compound  method  remark  result
a single V adatom on Ni(100)  r²SCAN+rVV10  this method missed its lab check on barriers; functionals disagree on its spin  adatom migration barrier for hopping in the most favorable direction 0.550 eV; activation energy for adatom exchange with a surface atom 1.145 eV
isolated Sn adatom on Cl-terminated Si(100)-(2×1) (one Cl per dimer atom)  r²SCAN+rVV10  this method missed its lab check on barriers; the adatom is metastable, as it's lower once it enters or rearranges the surface; may depend on the cell and k-mesh  adatom migration barrier for hopping in the most favorable direction 0.700 eV; ΔE_hop, second easiest direction 0.751 eV